Computed values

* a free-standing (001) film of 6 cation layers cut from antipolar orthorhombic (Pbca) ZrO2, indexed on a 10.1 × 5.3 × 5.1 Å cell, bare, doped with 2 Al for Zr and 1 O vacancy per 53 Å² cell, dopants in the second cation layer: one-shot HSE06 on r2SCAN+rVV10 orbitals and geometries (remark: not checked against measurements; includes a lasting rearrangement of the host; the k-mesh can miss a band edge) vacuum level on the side nearer the dopants minus the valence band edge energy 8.79 eV, ionisation potential of the surface furthest from the dopants 7.70 eV, electron affinity χ on the dopant side 3.75 eV, electron affinity (EA) at the face farther from the dopants 2.66 eV, theoretical electronic band gap (counting any surface states) 5.0 eV
* a free-standing (110) film of 10 cation layers cut from zinc blende (F-43m) GaN, indexed on a 4.5 × 4.5 × 4.5 Å cell, 2×2 cell, with 6 H2O taken up on each face per 57 Å² cell: one-shot HSE06 on r2SCAN+rVV10 orbitals and geometries (remark: this method missed its lab check; some molecules are loosely bound and turn easily; sensitive to the arrangement of H; the k-mesh can miss a band edge) ionisation energy from the bulk band edge (mean of both faces) 5.75 eV
* vacuum-separated Hf0.5Zr0.5O2 (101) slab containing 8 cation planes and constructed from the nonpolar orthorhombic structure (space group Pbcn), indexed on a 4.9 × 5.7 × 5.2 Å cell, Hf and Zr in alternate planes, bare: one-shot HSE06 on r2SCAN+rVV10 orbitals and geometries (remark: this method missed its lab check; it may have no barrier to the lower form; only metastable; the k-mesh can miss a band edge) ionisation potential from the bulk valence band maximum at the lower-vacuum-level face 7.96 eV
* vacuum-separated HfO2 (001) slab containing 6 cation layers and constructed from the monoclinic structure (space group P21/c), 2×1 cell, bare, doped with 1 Ce for Hf per 53 Å² cell, dopants in the second cation layer: r2SCAN+rVV10 (remark: not checked against measurements; the k-mesh can miss a band edge) vacuum level on the side nearer the dopants minus the valence band edge energy 7.38 eV, ionisation potential of the surface furthest from the dopants 7.40 eV, electron affinity χ on the dopant side 5.46 eV, electron affinity (EA) at the face farther from the dopants 5.48 eV, theoretical electronic band gap (counting any surface states) 1.9 eV
* freestanding ZrO2 membrane with (011) faces and 8 cation layers, derived from the polar oIII polymorph (Pca2_1), polar axis c, at -3% biaxial strain, bare: one-shot HSE06 on r2SCAN+rVV10 orbitals and geometries (remark: this method missed its lab check; it may have no barrier to the lower form; only metastable; the k-mesh can miss a band edge) ionization energy from the bulk VBM at the positive polar surface 7.23 eV, bulk-based ionization potential (IP) of the negative polar face 8.51 eV
* a free-standing (111) film of 6 cation layers cut from polar orthorhombic (Pca21) HfO2, polar axis c, with 1 × (OH⁻ added on the positive face and H⁺ added on the negative face), doped with 1 Al for Hf and 1 interstitial H per 45 Å² cell, dopants in the outermost cation layer at the polarization's negative face: r2SCAN+rVV10 (remark: not checked against measurements; includes a lasting rearrangement of the host; sensitive to the arrangement of H; the k-mesh can miss a band edge) ionization energy at the positive polar face 6.51 eV, E_vac − E_VBM at the negative polar surface 6.71 eV, E_vac − E_CBM at the positive polar face 2.20 eV, χ (P⁻ surface) 2.40 eV, theoretical electronic band gap (counting any surface states) 4.3 eV
* a free-standing (101) film of 6 cation layers cut from anatase (I41/amd) TiO2, 2×1 cell, bare, doped with 1 La for Ti and 1 interstitial H per 39 Å² cell, dopants in the second cation layer: r2SCAN+rVV10 (remark: not checked against measurements; the k-mesh can miss a band edge) vacuum level on the side nearer the dopants minus the valence band edge energy 7.41 eV, ionisation potential of the surface furthest from the dopants 7.60 eV, electron affinity χ on the dopant side 4.81 eV, electron affinity (EA) at the face farther from the dopants 5.00 eV, theoretical electronic band gap (counting any surface states) 2.6 eV
* vacuum-separated Hf0.5Zr0.5O2 (111) slab containing 6 cation layers and constructed from the monoclinic structure (space group P21/c), Hf and Zr in alternate planes, bare, doped with 1 Ge for Hf per 49 Å² cell, dopants in the middle layers: one-shot HSE06 on r2SCAN+rVV10 orbitals and geometries (remark: not checked against measurements; the k-mesh can miss a band edge) ionisation energy on the higher-vacuum-level side 7.92 eV, E_vac − E_VBM at the surface with the lower E_vac 7.69 eV, electron affinity referenced to the higher of the slab's two vacuum levels 2.80 eV, electron affinity E_ea of the termination with the lower vacuum energy 2.57 eV, theoretical electronic band gap (counting any surface states) 5.1 eV
* unsupported (110) nanosheet of 2 cation layers taken from the Pbcn polymorph of SnO2 (isostructural with α-PbO2), indexed on a 4.7 × 5.7 × 5.2 Å cell, bare: one-shot HSE06 on r2SCAN+rVV10 orbitals and geometries (remark: this method missed its lab check; the k-mesh can miss a band edge) ionisation energy from the bulk band edge (mean of both faces) 8.94 eV
* 6-cation-layer rutile (P42/mnm) GeO2(110) slab in vacuum, 2×1 cell, bare, doped with 2 Y for Ge and 1 O vacancy per 36 Å² cell, dopants in the middle layers: one-shot HSE06 on r2SCAN+rVV10 orbitals and geometries (remark: not checked against measurements; the k-mesh can miss a band edge) ionisation energy on the higher-vacuum-level side 9.10 eV, E_vac − E_VBM at the surface with the lower E_vac 8.65 eV, electron affinity referenced to the higher of the slab's two vacuum levels 5.98 eV, electron affinity E_ea of the termination with the lower vacuum energy 5.53 eV, theoretical electronic band gap (counting any surface states) 3.1 eV
* vacuum-separated ZrO2 (-111) slab containing 6 cation layers and constructed from the monoclinic structure (space group P21/c), 2×1 cell, bare, doped with 1 Si for Zr per 89 Å² cell, dopants in the second cation layer: r2SCAN+rVV10 (remark: not checked against measurements; the k-mesh can miss a band edge) vacuum level on the side nearer the dopants minus the valence band edge energy 6.79 eV, ionisation potential of the surface furthest from the dopants 6.85 eV, electron affinity χ on the dopant side 2.89 eV, electron affinity (EA) at the face farther from the dopants 2.95 eV, theoretical electronic band gap (counting any surface states) 3.9 eV
* a free-standing (0001) film of 7 cation layers cut from wurtzite (P63mc) AlN, 2×2 cell, with 3 × (OH⁻ added on the positive face and H⁺ added on the negative face), doped with 1 La for Al per 33 Å² cell, dopants in the outermost cation layer at the polarization's positive face: r2SCAN+rVV10 (remark: not checked against measurements; includes a lasting rearrangement of the host; sensitive to the arrangement of H; the k-mesh can miss a band edge) ionization energy at the positive polar face 4.58 eV, E_vac − E_VBM at the negative polar surface 3.47 eV, E_vac − E_CBM at the positive polar face 1.90 eV, χ (P⁻ surface) 0.79 eV, theoretical electronic band gap (counting any surface states) 2.7 eV
* freestanding Ga2O3 membrane with (001) faces and 6 cation layers, taken from the β polymorph (C2/m), indexed on a 12.2 × 3.0 × 5.8 Å cell, at -2% biaxial strain, bare: r2SCAN+rVV10 (remark: the same calculation in HSE06 missed its lab check; the k-mesh can miss a band edge) ionisation energy from the bulk band edge (mean of both faces) 9.84 eV
* t-HfO2 (112) slab in vacuum (P42/nmc, 8 cation layers), indexed on a 3.6 × 3.6 × 5.2 Å cell, with 3 HCl taken up on each face per 36 Å² cell: one-shot HSE06 on r2SCAN+rVV10 orbitals and geometries (remark: not checked against measurements; it may have no barrier to the lower form; sensitive to the arrangement of H; only metastable; the k-mesh can miss a band edge) ionisation energy on the higher-vacuum-level side 8.75 eV, E_vac − E_VBM at the surface with the lower E_vac 8.59 eV, electron affinity referenced to the higher of the slab's two vacuum levels 3.53 eV, electron affinity E_ea of the termination with the lower vacuum energy 3.37 eV
* freestanding ZrO2 membrane with (111) faces and 6 cation layers, derived from the polar oIII polymorph (Pca2_1), polar axis c, with 1 × (OH⁻ added on the positive face and H⁺ added on the negative face), doped with 1 Sr for Zr and 1 O vacancy per 46 Å² cell, dopants in the middle layers: one-shot HSE06 on r2SCAN+rVV10 orbitals and geometries (remark: not checked against measurements; the doped film is only metastable; sensitive to the arrangement of H; the k-mesh can miss a band edge) ionization energy at the positive polar face 7.28 eV, E_vac − E_VBM at the negative polar surface 6.72 eV, E_vac − E_CBM at the positive polar face 2.17 eV, χ (P⁻ surface) 1.60 eV, theoretical electronic band gap (counting any surface states) 5.1 eV
* a free-standing (101) film of 6 cation layers cut from anatase (I41/amd) TiO2, 2×1 cell, bare, doped with 2 Lu for Ti and 1 O vacancy per 39 Å² cell, dopants in the second cation layer: r2SCAN+rVV10 (remark: not checked against measurements; the k-mesh can miss a band edge; 4f levels left out) vacuum level on the side nearer the dopants minus the valence band edge energy 7.34 eV, ionisation potential of the surface furthest from the dopants 7.69 eV, electron affinity χ on the dopant side 4.59 eV, electron affinity (EA) at the face farther from the dopants 4.94 eV, theoretical electronic band gap (counting any surface states) 2.8 eV